Crystal & Case & Theory & Remark & Δ$_r$E for separately adsorbed species [eV] \\
\hline
reaction Ru(EtCp)(dmpd)* + H* → Ru(EtCp)* + Hdmpd* on Ru(10-15) & Hdmpd: 2,4-dimethyl-1,3-pentadiene, dmpd: 2,4-dimethylpentadienyl & RPBE//rev-vdW-DF2 & this method puts whole depositions too far uphill & -1.59 \\